According to r2SCAN+rVV10, Sr3PdAs2 (Pnma) has a formation energy per atom of -1.2 eV atom⁻¹.

At the r2SCAN level, Ca3Pu2MoN6 (C2/m) shows a formation energy per atom of -1.3 eV atom⁻¹.

According to r2SCAN, CsRaSiO3(OH) (P21) has a formation energy per atom of -2.5 eV atom⁻¹.

According to r2SCAN, Ca8AuP5 (I-4) has a formation energy per atom of -1.3 eV atom⁻¹.

According to r2SCAN, La3RuAg (P-1) has a formation energy per atom of -0.3 eV atom⁻¹.

At the r2SCAN level, TaVP (Pnma) shows a formation energy per atom of -0.9 eV atom⁻¹.

At the r2SCAN level, Ta5Nb2 (I4/mmm) shows a formation energy per atom of 0.0 eV atom⁻¹.

According to r2SCAN+rVV10, Rb2TaBr4Cl2 (C2/m) has a formation energy per atom of -1.7 eV atom⁻¹.

According to r2SCAN+U, Ba2PrUO6 (I4/m) has a formation energy per atom of -3.5 eV atom⁻¹.

According to r2SCAN+U, Li3Ag3CuF8 (C2/m) has a formation energy per atom of -2.1 eV atom⁻¹.

At the r2SCAN+rVV10 level, CsRbGa2Cl8 (R-3) shows a formation energy per atom of -1.8 eV atom⁻¹.

At the r2SCAN+rVV10 level, Hg2CrF2 (P4/mbm) shows a formation energy per atom of -1.5 eV atom⁻¹.